Within r2SCAN+rVV10, Ag2In2SeS3 [C2, #5] is found to have a vibrational free energy F_vib at T = 50 K of 28 meV per atom, a vibrational free energy F_vib at T = 100 K of 21 meV per atom, a vibrational free energy F_vib at T = 200 K of -4 meV per atom, a vibrational free energy F_vib at T = 298 K of -40 meV per atom, a vibrational free energy F_vib at T = 600 K of -193 meV per atom and a vibrational free energy F_vib at T = 1000 K of -455 meV per atom.
RbMoO(PO4)Cl [P4/nmm, #129] was studied in r2SCAN+U, where its vibrational free energy F_vib at T = 50 K equals 73 meV per atom, its vibrational free energy F_vib at T = 100 K equals 70 meV per atom, its vibrational free energy F_vib at T = 200 K equals 57 meV per atom, its vibrational free energy F_vib at T = 298 K equals 36 meV per atom, its vibrational free energy F_vib at T = 600 K equals -63 meV per atom and its vibrational free energy F_vib at T = 1000 K equals -248 meV per atom.
NaLiB2N2H10 [P-1, #2] was studied in r2SCAN, where its vibrational free energy F_vib at T = 50 K equals 206 meV per atom, its vibrational free energy F_vib at T = 100 K equals 206 meV per atom, its vibrational free energy F_vib at T = 200 K equals 200 meV per atom, its vibrational free energy F_vib at T = 298 K equals 191 meV per atom, its vibrational free energy F_vib at T = 600 K equals 142 meV per atom and its vibrational free energy F_vib at T = 1000 K equals 39 meV per atom.
LaY3Sc4O12 [Pm, #6] was studied in r2SCAN, where its vibrational free energy F_vib at T = 50 K equals 62 meV per atom, its vibrational free energy F_vib at T = 100 K equals 60 meV per atom, its vibrational free energy F_vib at T = 200 K equals 51 meV per atom, its vibrational free energy F_vib at T = 298 K equals 35 meV per atom, its vibrational free energy F_vib at T = 600 K equals -53 meV per atom and its vibrational free energy F_vib at T = 1000 K equals -226 meV per atom.
Within r2SCAN, Sr3CuIrO6 [C2/c, #15] is found to have a vibrational free energy F_vib at T = 50 K of 54 meV per atom, a vibrational free energy F_vib at T = 100 K of 51 meV per atom, a vibrational free energy F_vib at T = 200 K of 40 meV per atom, a vibrational free energy F_vib at T = 298 K of 20 meV per atom, a vibrational free energy F_vib at T = 600 K of -81 meV per atom and a vibrational free energy F_vib at T = 1000 K of -271 meV per atom.
Within r2SCAN, ZnPdTeO6 [P-31c, #163] is found to have a vibrational free energy F_vib at T = 50 K of 73 meV per atom, a vibrational free energy F_vib at T = 100 K of 72 meV per atom, a vibrational free energy F_vib at T = 200 K of 64 meV per atom, a vibrational free energy F_vib at T = 298 K of 50 meV per atom, a vibrational free energy F_vib at T = 600 K of -29 meV per atom and a vibrational free energy F_vib at T = 1000 K of -188 meV per atom.
Within r2SCAN, CuAl5Se8 [C2] is found to have a vibrational free energy F_vib at T = 50 K of 37 meV per atom, a vibrational free energy F_vib at T = 100 K of 33 meV per atom, a vibrational free energy F_vib at T = 200 K of 15 meV per atom, a vibrational free energy F_vib at T = 298 K of -13 meV per atom, a vibrational free energy F_vib at T = 600 K of -140 meV per atom and a vibrational free energy F_vib at T = 1000 K of -367 meV per atom.
Within r2SCAN, Y3SbO7 [P-1, #2] is found to have a vibrational free energy F_vib at T = 50 K of 65 meV per atom, a vibrational free energy F_vib at T = 100 K of 63 meV per atom, a vibrational free energy F_vib at T = 200 K of 55 meV per atom, a vibrational free energy F_vib at T = 298 K of 38 meV per atom, a vibrational free energy F_vib at T = 600 K of -48 meV per atom and a vibrational free energy F_vib at T = 1000 K of -218 meV per atom.
YCo3O6 [C2/m, #12] was studied in r2SCAN+U, where its vibrational free energy F_vib at T = 50 K equals 81 meV per atom, its vibrational free energy F_vib at T = 100 K equals 80 meV per atom, its vibrational free energy F_vib at T = 200 K equals 75 meV per atom, its vibrational free energy F_vib at T = 298 K equals 64 meV per atom, its vibrational free energy F_vib at T = 600 K equals -3 meV per atom and its vibrational free energy F_vib at T = 1000 K equals -146 meV per atom.
Within r2SCAN+rVV10, Ag2SnTe2Se [Cmc2_1, #36] is found to have a vibrational free energy F_vib at T = 50 K of 17 meV per atom, a vibrational free energy F_vib at T = 100 K of 8 meV per atom, a vibrational free energy F_vib at T = 200 K of -25 meV per atom, a vibrational free energy F_vib at T = 298 K of -70 meV per atom, a vibrational free energy F_vib at T = 600 K of -251 meV per atom and a vibrational free energy F_vib at T = 1000 K of -550 meV per atom.
SnGeOF2 [C2/m, #12] was studied in r2SCAN+rVV10, where its vibrational free energy F_vib at T = 50 K equals 43 meV per atom, its vibrational free energy F_vib at T = 100 K equals 39 meV per atom, its vibrational free energy F_vib at T = 200 K equals 22 meV per atom, its vibrational free energy F_vib at T = 298 K equals -5 meV per atom, its vibrational free energy F_vib at T = 600 K equals -127 meV per atom and its vibrational free energy F_vib at T = 1000 K equals -347 meV per atom.
Within r2SCAN+U, Y2Co(SO4)2(TeO3)2 [P-1] is found to have a vibrational free energy F_vib at T = 50 K of 79 meV per atom, a vibrational free energy F_vib at T = 100 K of 77 meV per atom, a vibrational free energy F_vib at T = 200 K of 68 meV per atom, a vibrational free energy F_vib at T = 298 K of 51 meV per atom, a vibrational free energy F_vib at T = 600 K of -34 meV per atom and a vibrational free energy F_vib at T = 1000 K of -200 meV per atom.
ε-tetramanganese nitride was studied in r2SCAN, where its vibrational free energy F_vib at T = 50 K equals 48 meV per atom, its vibrational free energy F_vib at T = 100 K equals 46 meV per atom, its vibrational free energy F_vib at T = 200 K equals 33 meV per atom, its vibrational free energy F_vib at T = 298 K equals 11 meV per atom, its vibrational free energy F_vib at T = 600 K equals -96 meV per atom and its vibrational free energy F_vib at T = 1000 K equals -296 meV per atom.
Within r2SCAN+U, InGaCrF6 [C2] is found to have a vibrational free energy F_vib at T = 50 K of 45 meV per atom, a vibrational free energy F_vib at T = 100 K of 41 meV per atom, a vibrational free energy F_vib at T = 200 K of 24 meV per atom, a vibrational free energy F_vib at T = 298 K of -2 meV per atom, a vibrational free energy F_vib at T = 600 K of -123 meV per atom and a vibrational free energy F_vib at T = 1000 K of -340 meV per atom.
Within r2SCAN+rVV10, C10H18MnN2O8 [P21/c] is found to have a vibrational free energy F_vib at T = 50 K of 208 meV per atom, a vibrational free energy F_vib at T = 100 K of 207 meV per atom, a vibrational free energy F_vib at T = 200 K of 200 meV per atom, a vibrational free energy F_vib at T = 298 K of 189 meV per atom, a vibrational free energy F_vib at T = 600 K of 135 meV per atom and a vibrational free energy F_vib at T = 1000 K of 27 meV per atom.
defect chalcopyrite zinc indium telluride was studied in r2SCAN+rVV10, where its vibrational free energy F_vib at T = 50 K equals 19 meV per atom, its vibrational free energy F_vib at T = 100 K equals 12 meV per atom, its vibrational free energy F_vib at T = 200 K equals -18 meV per atom, its vibrational free energy F_vib at T = 298 K equals -58 meV per atom, its vibrational free energy F_vib at T = 600 K equals -228 meV per atom and its vibrational free energy F_vib at T = 1000 K equals -512 meV per atom.